Simulation summary

formula  symmetry  case  method  remark  result
CaAu5 intermetallic  No. 216  -  DFT-LDA  -  volume 19 Å3/atom
ZnPd2Cu intermetallic  No. 225  keeping the MgPd2Cu lattice  TPSS  -  mean density of states in a window of roughly ±0.2 eV centred on E_F 0.179 states/eV per atom; Fermi velocity averaged over the Fermi surface 9.354 10⁵ m/s
SnPbS2 (tin lead sulfide)  No. 166  -  RPA@r2SCAN  -  E_f -0.6 eV/atom
CoAuAgIn2 intermetallic  No. 156  -  MACE-MPA-0 (machine-learned potential)  -  bulk modulus K 77 GPa
MgSe (magnesium selenide)  No. 136  strained +2.25% in shear between [001] and [110]  DFT (r2SCAN)  -  lowest zone-center optical phonon frequency (negative if imaginary) 14.90 cm^-1; Tr(κ_L)/3 at room temperature 10.00 W/m·K; κ_L (⊥ c, 300 K) 8.894 W/m·K; lattice contribution to the c-axis thermal conductivity at room temperature 12.22 W/m·K; isotropic average of the lattice thermal conductivity tensor at room temperature in the absence of isotopic disorder 10.49 W/m·K
Li2NiO2 (lithium nickel oxide)  No. 164  -  DFT (PBEsol)  -  E_f -1.4 eV/atom
Au2GeSiS4  No. 42  -  DFT-LDA  -  m_e* 0.52 m_0
BeZnSeTe  No. 25  +0.5% [001] uniaxial strain  DFT (r2SCAN)  -  E(ε) − E(0) 0.108 meV atom⁻¹; σ (uniaxial, tension positive) 0.332 GPa
YLuV2Se8 (yttrium lutetium vanadium selenide)  No. 82  (001) biaxial strain, ε = +1.5%  BLYP  -  E(ε) − E(0) 2.637 meV atom⁻¹; avg. in-plane stress (+ = tension) 1.046 GPa
CoNi3Pd2  P3m1  -  DFT (r2SCAN)  -  volume 12 Å3/atom
HfMo3C4 (hafnium molybdenum carbide)  No. 65  -  r2SCAN+D3(BJ)  -  mean density of states in a window of roughly ±0.2 eV centred on E_F 0.516 states/eV per atom
SrPtSO6  P312  -  MACE-MPA-0 (machine-learned potential)  -  G_H 56.69 GPa; Young's modulus E in the Hill approximation 145.7 GPa; elastic constant C11 258.4 GPa; elastic constant C12 100.7 GPa; elastic constant C13 55.54 GPa; elastic constant C33 139.8 GPa
TiPt6Pd intermetallic  No. 123  (001) biaxial strain, ε = +2%  hybrid DFT (HSE06)  without LO-TO splitting  ω_max(Γ) 192 cm^-1
Mg3ZnO4  P4/nmm  -1.5% biaxial strain in the (001) plane  DFT (PBEsol)  without LO-TO splitting  ω_max(Γ) 645 cm^-1
MgZn2STeSe  No. 5  -  DFT (PBEsol)  -  bulk modulus K 56 GPa
Sr3CaS4  Pm-3m  -  DFT (PBEsol)  -  bulk modulus K 55 GPa